First-principles data

With HISS, we obtain for a Ni3Mn(0001) slab (space group P63/mmc) (4.0 Å thick) a maximum spin magnetic moment on a single atom of 4.277 Bohr magnetons.
Calculations on a neutral Ag antisite on the In site in In2AgMg9 (space group P4/mmm) (supercell of 48 atoms) with mBEEF yield a N(E) within ~0.4 eV of EF of 0.401 states/eV per atom.
Calculations on AgV2O6 (space group P-1) with HSE yield a calculated bandgap energy of 1.85 eV.
With r²SCAN, we obtain for a Zn5Rh2La(010) slab (space group Immm) (3.7 Å thick) an average nearest-neighbor distance of 2.581 Å, an extent of the slab's atomic coordinates along the surface normal of 2.541 Å and a minimum interatomic distance of 2.521 Å.
With HSE06+D3(BJ), we obtain for Hf3TiBr10I2 (space group Cm) a maximum spin magnetic moment on a single atom of 1.542 Bohr magnetons.
Calculations on a Sn atom occupying a Ga lattice site (site 4 of 4) in Al2Ga4BP7 (space group R3m) (1-in-16 replacement) with GGA-PBEsol (remark: doubtful) yield an energy of substitution of 1.43 eV.
Calculations on a sheet of VPdTe4 (space group Cm) (1 layer) with HSE03 yield a maximum spin magnetic moment on a single atom of 1.637 Bohr magnetons.
With r²SCAN, we obtain for an AgPtRu2(11-20) slab (space group R3m) (4.1 Å thick) a N(E) within ~0.2 eV of EF of 1.323 states/eV per atom.
With HSE, we obtain for Rb4IrO4 (space group I4/m) (remark: not the ground state) an E_f of -1.16 eV/atom.
With HSE, we obtain for a K3H2F(100) slab (space group Immm) (3.9 Å thick) a surface energy σ of 0.21 J m-2.
Calculations on a slab model of the (11-20) surface of ordered Mg0.25Zn0.75Te (thickness ≈ 11 Å, S substituted for the outermost Te) with GGA-PBEsol yield an average nearest-neighbor distance of 2.551 Å, a thickness between the outermost atoms of 8.899 Å and a distance from a substituted site to the nearest host atom in the film of 2.253 Å.
Calculations on a Sn atom occupying a Mg lattice site in rocksaline MoMgN2 (1-in-8 replacement) with r²SCAN yield a unit-cell parameter a of 2.927 Å, a c-axis length of 10.74 Å, a mean dopant-site bond length (CN = 6) of 2.258 Å and a volume change per atom of 3.290 %.
With optB88-vdW+U, we obtain for Gd substituting for Ru in B2 RuAl (space group Pm-3m) (6.25% Gd) a N(E) within ~0.4 eV of EF of 0.693 states/eV per atom, a spin polarisation of the electronic states near the Fermi level of -0.36 %, a total spin moment per cell of 7.032 Bohr magnetons and a maximum spin magnetic moment on a single atom of 6.910 Bohr magnetons.
Calculations on a Cu4NiPt5(110) slab (space group P4/mmm) (3.8 Å thick) with GGA-PBEsol yield a surface energy σ of 2.27 J m-2.
With r²SCAN+D3(BJ), we obtain for CuSc3 (space group Immm) a mean atomic volume of 20.3 Å^3/atom.
With HSE12s, we obtain for a Cu4PtCo(10-10) slab (space group P-3m1) (4.5 Å thick) a N(E) within ~0.2 eV of EF of 0.308 states/eV per atom, a spin polarisation of the electronic states near the Fermi level of 2.67 % and a maximum spin magnetic moment on a single atom of 2.040 Bohr magnetons.
Calculations on the (111) surface of Sr2Ca6Ir (space group Fm-3m) (13.0 Å film) with optB88-vdW yield a work function of 1.57 eV.
Calculations on Ge2Bi2Se5 (space group Cm) with r²SCAN yield a CBM effective mass of 0.17 mₑ.
Calculations on a vanadium atom occupying a Ti lattice site in a sheet of Ti2HfTe6 (1-in-8 replacement) with r²SCAN+rVV10 (remark: doubtful: the moment doesn't fit the electron count, so bands are partly filled on this k-mesh) yield a total spin moment per cell of 2.694 Bohr magnetons and a maximum spin magnetic moment on a single atom of 2.261 Bohr magnetons.
Calculations on a neutral missing Pt atom in NiPt2Ti3Si3 (space group Imm2) (supercell of 36 atoms) with HSE yield a calculated largest gap near EF of 0.758 eV and a calculated occupied-unoccupied gap of 0.758 eV.
With HSE, we obtain for a neutral missing K atom in CuKH2 (space group C2/m) (32-atom supercell, referenced to the pure elements) (remark: doubtful: it includes the strain energy of another functional's geometry) a formation energy of 2.17 eV.
Calculations on a SnSrS2(100) slab (space group Pmn21) (4.1 Å thick) with HLE17 yield an ionization potential of 5.51 eV.
With r²SCAN, we obtain for Pt2CoW (space group Cmcm) an E_f of -0.15 eV/atom.
Calculations on a Fe3Si4(001) slab (space group C2/m) (4.4 Å thick) with PBEsol+DMFT yield a largest long-lived d-shell local moment in the paramagnetic state of 0.888 Bohr magnetons, a maximum instantaneous local moment of a d shell of 1.858 Bohr magnetons and a ratio of the quasiparticle effective mass to the band mass of 2.411.
With r²SCAN+D3(BJ)-ATM, we obtain for a Te atom occupying a S lattice site (next to 3 Cd and 1 Zn) in ordered Cd0.875Zn0.125S0.25Se0.75 (space group Pm) (1-in-4 replacement) a calculated largest gap near EF of 1.028 eV and a calculated occupied-unoccupied gap of 1.028 eV.
With PET-OMAD-S (machine-learned potential), we obtain for GaAuCa2 (space group Amm2) an E_f of -0.60 eV/atom.
Calculations on Fe substituting for Pt in BaMgPt2Al (space group I-4m2) (1 in 10) with HSE yield a N(E) within ~0.4 eV of EF of 0.394 states/eV per atom, a spin polarisation of the electronic states near the Fermi level of 0.09 %, a total spin moment per cell of 3.014 Bohr magnetons and a maximum spin magnetic moment on a single atom of 3.081 Bohr magnetons.
Calculations on a Zr2S3(010) slab (space group C2/m) (16.1 Å thick) with r²SCAN+SOC yield a calculated bandgap energy of 0.00 eV.
Calculations on a Co atom occupying a B lattice site (site 4 of 4) in beta-B3Si (1-in-48 replacement) with HSE yield a unit-cell parameter a of 8.305 Å, a unit-cell parameter b of 12.51 Å, a c-axis length of 6.265 Å, a mean dopant-site bond length (CN = 6) of 1.997 Å and a volume change per atom of 0.528 %.
With r²SCAN+rVV10, we obtain for a BiMnCuSe3(010) slab (space group P21/m) (5.9 Å thick) (remark: not the ground state) a maximum spin magnetic moment on a single atom of 4.035 Bohr magnetons.
Calculations on a Te atom occupying an I lattice site (next to 2 In, 3 Rb and 1 Tl) in InTlRb2I4 (space group P2/m) (1-in-16 replacement) with r²SCAN+rVV10 yield a total spin moment per cell of 1 Bohr magnetons and a maximum spin magnetic moment on a single atom of 0.264 Bohr magnetons.
With LDA, we obtain for a neutral Ge vacancy (site 8 of 9) in Sn3Ge9Si2 (space group P1) (28-atom cell, from the pure elements) (remark: doubtful: it includes the strain energy of another functional's geometry) a formation energy of 1.71 eV.